DFT results

Within r2SCAN with hybrid band edges, GaN with an a-Hf0.5Nb0.5O1.64N0.41 overlayer (remark: a learned potential made the glass) is found to have a hole barrier of 0.237 eV.
Within r2SCAN, a GdSi/diamond(100) stack is found to have an interface energy of 3.94 J/m².
1L-InSe in contact with Y(0001) was studied in r2SCAN+rVV10 with HSE06 band edges (remark: the sheet didn't stay whole; this method failed a lab check: a barrier's change between two contacts, against spectra), where its electron barrier equals 0.88 eV and its hole barrier equals 1.532 eV.
Within r2SCAN, a-HfO2 covered by crystalline Zn3Ni, with 2 interfacial O atoms per nm² (remark: a learned potential made the glass) is found to have a work function of the parted electrode of 4.832 eV and a unrelaxed work of separation of 2.173 J/m².
Within r2SCAN+rVV10, Ta4AlC3(0001) [P63/mmc]/BP(111)B [F-43m] is found to have a shortest distance across of 2.40 Å and an interface dipole of 0.10 eV.
Within r2SCAN, a Sc3CoC4/O-terminated diamond(100) stack is found to have an interface energy of -4.29 J/m².
Within r2SCAN, a NbH2/Ge(110) stack is found to have an interface energy of 1.03 J/m².
monolayer MoTe2 on Ru(10-10) was studied in r2SCAN+rVV10 with HSE06 band edges (remark: this method failed a lab check: a barrier's change between two contacts, against spectra), where its electron barrier equals 0.777 eV and its hole barrier equals 0.598 eV.
LaSn3(100) [Pm-3m]/GeS(001) [Pnma] was studied in r2SCAN+rVV10, where its shortest distance across equals 2.77 Å and its interface dipole equals -0.85 eV.
a-HfO2 covered by ZnSi was studied in r2SCAN (remark: a learned potential made the glass), where its work function of the parted electrode equals 4.383 eV and its unrelaxed work of separation equals 1.406 J/m².
Within r2SCAN+rVV10 with HSE06 band edges, the Ba4Ta2O9(10-12) [P63/m]/Mg2SiO4(100) [Pnma] heterointerface is found to have a valence offset (film less substrate) of 0.67 eV and a conduction offset (film less substrate) of -0.51 eV.
Within HSE06, B in place of Ga or In at the interface of In0.25Ga0.75As on GaAs(001) (1.56×10¹⁴ per cm²) is found to have an energy relative to the main interface site (in place of Ga, in the interior of GaAs) of 0.08 eV, an energy relative to the main interface site (in place of Ga, in the third atomic layer of GaAs) of 0.00 eV, an energy relative to the main interface site (in place of Ga, in the second atomic layer of In0.25Ga0.75As) of 0.00 eV and an energy relative to the main interface site (in place of In, in the interior of In0.25Ga0.75As) of -0.03 eV.
Within r2SCAN+rVV10, the LiGaO2(100)–CuPd(110) interface is found to have a spacing of 2.04 Å.
Within r2SCAN+rVV10, the GaP(110) [F-43m]/Ga2AsP(112) [P-4m2] [zincblende (110)] heterointerface, coincidence cell 2 (remark: not checked against measurements) is found to have a valence offset (film less substrate) of -0.33 eV and a conduction offset (film less substrate) of 0.06 eV.
Ba3In2O6(001) [I4/mmm]/MnTe(10-10) [P63/mmc] was studied in r2SCAN+rVV10, where its work of separation equals 0.26 J/m², its shortest distance across equals 3.69 Å and its interface dipole equals -0.34 eV.
Within r2SCAN+rVV10 with HSE06 band edges, the WSe2(0001) [P63/mmc]/BaCu2O2(100) [I41/amd] heterointerface is found to have a valence offset (film less substrate) of -0.39 eV and a conduction offset (film less substrate) of -1.55 eV.
Within r2SCAN+rVV10, SiO2(001) [P41212]/HfO2(100) [Pca21] is found to have a work of separation of 3.21 J/m², a shortest distance across of 1.64 Å and an interface dipole of 1.33 eV.
Ti3O(10-11) [P-31c]/RuAl(110) [Pm-3m] was studied in r2SCAN+rVV10, where its work of separation equals 4.35 J/m², its shortest distance across equals 2.13 Å and its contact potential equals -1.33 eV.
Ti_Ni substitutional defect at the interface between NiGe(010) and Ge(001) (sheet concentration of 0.78×10¹⁴ atoms/cm²) was studied in r2SCAN (remark: an idealized interface; this method failed its lab check), where its segregation energy (from the interior of NiGe) equals -0.71 eV.
4H-SiC with an a-Ta0.7La0.3O2.2 overlayer was studied in r2SCAN with hybrid band edges (remark: a learned potential made the glass; this method failed a lab check: barrier for electrons), where its electron barrier equals 0.494 eV.
a Ni2Si/N-terminated diamond(111) stack was studied in r2SCAN, where its interface energy equals 5.05 J/m².
Within r2SCAN+rVV10, 1L-BiOI in contact with HfTe2 is found to have a unrelaxed work of separation of 0.215 J/m², a spacing of 3.697 Å, a work function of the contact of 4.870 eV and a change of vacuum level on adding the sheet of -0.064 eV.
the CdZnTe2(100) [P-4m2] [zincblende (110)]/HgCdTe2(001) [P-4m2] [zincblende (100)] heterointerface was studied in r2SCAN+rVV10 with HSE06 band edges, where its valence offset (film less substrate) equals -0.08 eV and its conduction offset (film less substrate) equals 1.01 eV.
Within HSE06+SOC, Cd0.625Mg0.375S0.5Se0.5/MgS0.125Se0.625Te0.25 on ZnTe(001) is found to have an electron barrier from the first layer into the second of 0.856 eV, a hole barrier from the first layer into the second of -0.205 eV, a theoretical first layer's gap of 2.253 eV and a theoretical second layer's gap of 2.904 eV.